Computed values

formula & space group & system & functional & remark & result \\
\hline
amorphous Ga2O3 & - & Ga atom (bonded to 5 O; 3.99 Å from the defect) at an O vacancy (charge 0; the missing O was bonded to 3 Ga; nearest metals Ga at 1.6 Å, Ga at 1.8 Å, Ga at 2.1 Å, Ga at 3.1 Å and Ga at 3.3 Å) & LAK on r2SCAN geometries & such values missed their lab check; a learned potential made the glass & quadrupole coupling C_Q of ⁷¹Ga 29.3 MHz \\
reaction RuCp2* → Ru(Cp)* + (Cp)* on Ru(0001) precovered with 3.8 CO per nm² & - & supercell area of 1.59 nm² & harmonic transition-state theory on RPBE//rev-vdW-DF2 & any barrier to entering the layer is left out; the saddle is mainly another motion than the bond's breaking; may be too fast, as any rise to the separated fragments isn't counted & log10 of the reaction probability per collision from the gas (300 °C, if the layer doesn't block it) -20.5 \\
cubic Y2O3 & Ia-3 & Ge on Y's site next to a vacancy of Y, charge -1, spin 1/2, on the Y site with 6 O at a mean 2.28 Å and the Y site with 6 O at a mean 2.28 Å, about C1 symmetry, nucleus: Ge with 4 O at 1.76 to 1.81 Å, part of the defect, 2.85 Å from the atom with the most spin & DD-PBE0 on HSE06 geometries & this charge is never the stable one; the isotropic part lacks core polarization & isotropic ⁷³Ge hyperfine coupling a 1.73 MHz; axial ⁷³Ge hyperfine coupling b (A∥ = a + 2b) 0.07 MHz \\
F in-diffusion at Sc-terminated ScSi(010) & - & axes c < a < b, 1.7 F atoms/nm², from its most stable site up to 2.15 Å deep to that 2.15 to 4.3 Å deep & rev-vdW-DF2 & not checked against measurements; run without spin, though it may be magnetic; metastable, as a structure with a displaced host atom lies lower; not the effective barrier, as the route passes a lower minimum that would trap the atom & energy of the saddle point relative to the starting site (without zero-point energy) 0.03 eV \\